Computed values

At the r2SCAN meta-GGA level, Rh₃Pt₅ (Cmmm, No. 65) shows a magnetisation of 0.36 T and a spin polarisation at Fermi level of 20 %.
At the r2SCAN+rVV10 level, K₄Y₃NpS₈ (R3̄m, No. 166) shows a magnetisation of 0.11 T.
According to r2SCAN+U, LaAlNpO₆ (P3̄1c, No. 163) has a magnetisation of 0.093 T.
At the r2SCAN meta-GGA level, Sc₇AsS₅ (Cmcm, No. 63) shows a magnetisation of 0.032 T and a spin polarisation at Fermi level of 1 %.